MoReS2Se2 (No. 187), +1.5% equibiaxial strain in (0001), other strain components zero
functional: rev-vdW-DF2
electronic density of states near the Fermi level (within about 0.2 eV): 0.493 states/eV per atom
ΔE vs. the undeformed cell: 4.733 meV/atom
mean in-plane normal stress in the tension-positive convention: 2.572 GPa

ZrWN2 (No. 164)
functional: DFT (PBE)
electronic density of states near the Fermi level (within about 0.2 eV): 0.298 states/eV per atom
mean magnitude of the group velocity on the Fermi surface: 3.560 10⁵ m/s

Zr2PbO3 (No. 187)
functional: DFT-LDA
electronic density of states near the Fermi level (within about 0.2 eV): 0.504 states/eV per atom

NbReS2Se2 (No. 187), -1% [1-100] uniaxial strain
functional: SCAN
electronic density of states near the Fermi level (within about 0.2 eV): 0.654 states/eV per atom

Re2AgGa (P4/mmm)
functional: r2SCAN meta-GGA
electronic density of states near the Fermi level (within about 0.2 eV): 0.848 states/eV per atom
mean magnitude of the group velocity on the Fermi surface: 4.563 10⁵ m/s

WMoN2 (No. 164)
functional: DFT (PBEsol)
electronic density of states near the Fermi level (within about 0.2 eV): 0.453 states/eV per atom
mean magnitude of the group velocity on the Fermi surface: 7.230 10⁵ m/s

PtSiCSn (No. 156), at 12 GPa
functional: rev-vdW-DF2
electronic density of states near the Fermi level (within about 0.2 eV): 0.282 states/eV per atom

PdNi3Ge4 (No. 6), -2.4% [100] uniaxial strain, lateral dimensions fixed
functional: DFT (PBE)
electronic density of states near the Fermi level (within about 0.2 eV): 0.324 states/eV per atom
ΔE vs. the undeformed cell: 6.113 meV/atom
uniaxial stress (tension positive): -5.564 GPa